With DFT (r2SCAN), we obtain for ScRu3Al2 (Cmmm) a color parameter b* of -1.